Calculated properties

We ran DD-PBE0 on HSE06 geometries on O on P's site next to a vacancy of In in zinc-blende InP (space group F-43m) (charge -1, spin 1/2, about Cs symmetry, nucleus: In with 4 P at 2.53 to 2.60 Å, 6.36 Å from the atom with the most spin, mean of 2 alike) and found that its ∫(ρ↑ − ρ↓) dV over the atom's Voronoi cell is 0.008 electrons.
When a complex of H in an interstitial position and Hf-site Ti in ferroelectric orthorhombic HfO$_{2}$ (charge -3, spin 1, about C1 symmetry, nucleus: Hf with 7 O at 2.04 to 2.28 Å, 3.51 Å from the atom with the most spin) is calculated with HSE06 (remark: the electron may be partly the host's own), the ∫(ρ↑ − ρ↓) dV over the atom's Voronoi cell is 0.002 electrons and the atomic d spin population ρ$_{d}$ (PAW sphere) is 0.002 electrons.
We ran HSE06 on Ga on P's site in zinc-blende GaP (space group F-43m) (charge +1, spin 3/2, about Td symmetry, nucleus: Ga with 4 P at 2.35 to 2.37 Å, 5.97 Å from the atom with the most spin, mean of 12 alike) (remark: the ground state is unsure) and found that its ∫(ρ↑ − ρ↓) dV over the atom's Voronoi cell is 0.017 electrons, its integrated s spin density inside the atomic PAW sphere is 0.003 electrons, its spin-up minus spin-down p occupation in the atom's PAW sphere is 0.012 electrons and its atomic d spin population ρ$_{d}$ (PAW sphere) is 0.004 electrons.
When P on Si's site next to Ti on Hf's site in HfSiO4 (space group I41/amd) (charge -2, spin 1/2, about C1 symmetry, nucleus: Si with 4 O at 1.62 to 1.63 Å, 3.46 Å from the atom with the most spin) is calculated with DD-PBE0 on HSE06 geometries, the ∫(ρ↑ − ρ↓) dV over the atom's Voronoi cell is 0.001 electrons.
When substitutional Co in diamond-cubic Ge (space group Fd$\bar{3}$m) (at the measured lattice, charge -1, spin 1, about C3v symmetry, nucleus: Co with 4 Ge at 2.36 to 2.39 Å, part of the defect and with the most spin) is calculated with DD-PBE0 on HSE06 geometries (remark: a mean over unlike nuclei or directions; sensitive to the k-mesh), the ∫(ρ↑ − ρ↓) dV over the atom's Voronoi cell is 1.714 electrons.
We ran r²SCAN on HSE06 geometries on Sc on Si's site in β-Si3N4 (space group P63/m) (charge 0, spin 1/2, about Cs symmetry, nucleus: Si with 4 N at 1.71 to 1.74 Å, 1.74 Å from the atom with the most spin, the lower in isotropic coupling's size of 2 such) and found that its ∫(ρ↑ − ρ↓) dV over the atom's Voronoi cell is 0.001 electrons.
When a complex of Si-site P and Si-site Al in sinoite (Si$_{2}$N$_{2}$O) (charge +1, spin 1/2, about C1 symmetry, nucleus: Si with 1 O at 1.62 Å and 3 N at 1.70 to 1.76 Å, 1.76 Å from the atom with the most spin) is calculated with DD-PBE0 on HSE06 geometries, the ∫(ρ↑ − ρ↓) dV over the atom's Voronoi cell is -0.001 electrons.
We ran r²SCAN on HSE06 geometries on a complex of Si-site Sc and C-site B in 4H-SiC (space group P6$_{3}$mc) (4H polytype, charge -1, spin 1/2, on the hexagonal site of C and the quasi-cubic site of Si, about Cs symmetry, nucleus: Si with 4 C at 1.86 to 1.89 Å, 4.52 Å from the atom with the most spin, mean of 2 alike) and found that its ∫(ρ↑ − ρ↓) dV over the atom's Voronoi cell is 0.012 electrons.
We ran r²SCAN on HSE06 geometries on a complex of substitutional Sn and substitutional Be in C (space group Fd$\bar{3}$m) (charge +1, spin 1/2, about Cs symmetry, nucleus: C with 4 C at 1.52 to 1.55 Å, 2.37 Å from the atom with the most spin, mean of 4 alike) and found that its ∫(ρ↑ − ρ↓) dV over the atom's Voronoi cell is 0.019 electrons.
When Ge on Y's site next to interstitial O in cubic Y2O3 (space group Ia-3) (charge +2, spin 1/2, on the Y site with 6 O at a mean 2.28 Å, about C1 symmetry, nucleus: Y with 7 O at 2.23 to 2.54 Å, 2.26 Å from the atom with the most spin) is calculated with PBEsol on HSE06 geometries, the ∫(ρ↑ − ρ↓) dV over the atom's Voronoi cell is -0.009 electrons.
We ran PBEsol on HSE06 geometries on a complex of Hf-site Ta and O-site N in HfZrO$_{4}$ (hafnium zirconium oxide) (space group Pc) (polar orthorhombic phase, Hf and Zr in alternate (001) planes, charge +1, spin 1/2, on the O site with 2 Hf and 1 Zr at a mean 2.11 Å, about C1 symmetry, nucleus: Zr with 6 O at 2.03 to 2.26 Å and 1 N at 2.28 Å, 2.28 Å from the atom with the most spin) (remark: this charge is never the stable one) and found that its ∫(ρ↑ − ρ↓) dV over the atom's Voronoi cell is -0.005 electrons.
When a complex of O in an interstitial position and substitutional Se in diamond cubic Si (space group Fd$\bar{3}$m) (charge +1, spin 1/2, about Cs symmetry, nucleus: Si with 3 Si at 2.33 to 2.35 Å and 1 Se at 2.59 Å, with the most spin, mean of 2 alike) is calculated with DD-PBE0 on HSE06 geometries (remark: probably depends on the cell's size), the ∫(ρ↑ − ρ↓) dV over the atom's Voronoi cell is 0.146 electrons.
When a complex of Zr-site Ti and Zr-site Mg in baddeleyite (ZrO$_{2}$) (charge -1, spin 1/2, about C1 symmetry, nucleus: Ti with 7 O at 1.78 to 2.51 Å, part of the defect, 4.22 Å from the atom with the most spin) is calculated with PBEsol on HSE06 geometries (remark: this charge is never the stable one), the ∫(ρ↑ − ρ↓) dV over the atom's Voronoi cell is -0.001 electrons.
We ran HSE06 on a complex of a Ga vacancy and As-site Te in zinc-blende GaAs (charge -1, spin 1/2, about Cs symmetry, nucleus: Ga with 4 As at 2.45 to 2.48 Å, 2.45 Å from the atom with the most spin, mean of 2 alike) (remark: sensitive to the k-mesh) and found that its ∫(ρ↑ − ρ↓) dV over the atom's Voronoi cell is 0.019 electrons, its integrated s spin density inside the atomic PAW sphere is -0.002 electrons, its spin-up minus spin-down p occupation in the atom's PAW sphere is 0.008 electrons and its atomic d spin population ρ$_{d}$ (PAW sphere) is 0.008 electrons.
We ran r²SCAN on HSE06 geometries on a complex of Si-site Hf and Si-site Al in alpha-quartz SiO$_{2}$ (space group P3$_{2}$21) (charge 0, spin 1/2, about C1 symmetry, nucleus: Si with 4 O at 1.60 to 1.62 Å, 5.46 Å from the atom with the most spin) (remark: HSE06, which gave the structure, may spread the hole too far) and found that its ∫(ρ↑ − ρ↓) dV over the atom's Voronoi cell is 0.000 electrons.
We ran PBEsol on HSE06 geometries on Cu on La's site in hexagonal La2O3 (space group P-3m1) (charge +1, spin 1/2, about C1 symmetry, nucleus: La with 7 O at 2.34 to 2.82 Å, 2.73 Å from the atom with the most spin) (remark: a lower, rearranged state exists) and found that its ∫(ρ↑ − ρ↓) dV over the atom's Voronoi cell is -0.005 electrons.
When Al-site Tc in alpha-Al$_{2}$O$_{3}$ (charge 0, spin 1, about C1 symmetry, nucleus: Tc with 6 O at 2.00 to 2.06 Å, part of the defect and with the most spin) is calculated with PBEsol on HSE06 geometries, the ∫(ρ↑ − ρ↓) dV over the atom's Voronoi cell is 1.554 electrons.
We ran DD-PBE0 on HSE06 geometries on a complex of a Ga self-interstitial and Ga-site Cd in wurtzite GaN (charge +1, spin 1/2, about Cs symmetry, nucleus: Cd with 3 N at 2.05 to 2.21 Å and 1 Ga at 2.43 Å, part of the defect, 2.43 Å from the atom with the most spin) (remark: this charge is never the stable one) and found that its ∫(ρ↑ − ρ↓) dV over the atom's Voronoi cell is 0.019 electrons.
We ran r²SCAN on HSE06 geometries on a complex of Zn-site In and Zn-site Cu in wurtzite ZnO (space group P6$_{3}$mc) (charge +1, spin 1/2, about C1 symmetry, nucleus: Cu with 4 O at 1.91 to 2.14 Å, part of the defect and with the most spin) and found that its ∫(ρ↑ − ρ↓) dV over the atom's Voronoi cell is 0.681 electrons.
We ran DD-PBE0 on HSE06 geometries on Fe on Ga's site next to Sn on Ga's site in beta-Ga2O3 (space group C2/m) (charge +1, spin 5/2, on the Ga site with 6 O at a mean 2.00 Å and the Ga site with 6 O at a mean 2.00 Å, about C1 symmetry, nucleus: Sn with 6 O at 2.01 to 2.10 Å, part of the defect, 3.19 Å from the atom with the most spin) and found that its ∫(ρ↑ − ρ↓) dV over the atom's Voronoi cell is 0.000 electrons.
When a complex of Zr-site La and O-site F in ZrSiO$_{4}$ (space group I4$_{1}$/amd) (charge -1, spin 1/2, about Cs symmetry, nucleus: F with 1 Si at 1.65 Å, 1 Zr at 2.38 Å and 1 La at 2.54 Å, part of the defect, 2.38 Å from the atom with the most spin) is calculated with r²SCAN on HSE06 geometries (remark: this charge is never the stable one), the ∫(ρ↑ − ρ↓) dV over the atom's Voronoi cell is 0.031 electrons.